First-principles data

4H-SiC (space group P63mc), N on C's site next to O on C's site, 4H polytype, charge +1, C1 symmetry, atom: the defect's N, with 3 Si as neighbours | RPBE at r2SCAN's lattice | Einstein frequency along the stiffest axis (all other atoms fixed): 682 cm-1
monoclinic HfO2 (space group P21/c), C on O's site next to a vacancy of O, charge +4, at a 4-fold site of O and a 3-fold site of O, C1 symmetry, atom: the defect's C, with 2 O and 3 Hf as neighbours | r2SCAN | Einstein frequency along the stiffest axis (all other atoms fixed): 843 cm-1 | Einstein wavenumber along the intermediate principal axis (all other atoms fixed): 483 cm-1 | Einstein wavenumber along the softest principal axis (all other atoms fixed): 449 cm-1
beta-Si3N4 (space group P63/m), C on Si's site next to interstitial H, charge +1, C1 symmetry, atom: the defect's C, with 3 N as neighbours | r2SCAN | Einstein frequency along the stiffest axis (all other atoms fixed): 1098 cm-1 | Einstein wavenumber along the intermediate principal axis (all other atoms fixed): 1016 cm-1 | Einstein wavenumber along the softest principal axis (all other atoms fixed): 665 cm-1
diamond cubic Si (space group Fd-3m), Au on Si's site next to interstitial H, charge -2, C3v symmetry, atom: the defect's H, with 1 Au as neighbours | r2SCAN | Einstein frequency along the stiffest axis (all other atoms fixed): 1935 cm-1 | Einstein wavenumber along the intermediate principal axis (all other atoms fixed): 492 cm-1 | Einstein wavenumber along the softest principal axis (all other atoms fixed): 483 cm-1